DFT results

LAK gives Ti2Al3 in I4/mmm, #139 a computed VBM–CBM gap of 0.00 eV.
rSCAN predicts that CuCoRhF6 in P312, #149 has a computed VBM–CBM gap of 0.57 eV.
r2SCAN+D3(BJ) gives InAlS2Se in Cmc2_1, #36 a computed VBM–CBM gap of 2.12 eV.
r²SCAN gives CuAgSn6 in R-3, #148 a computed VBM–CBM gap of 0.00 eV.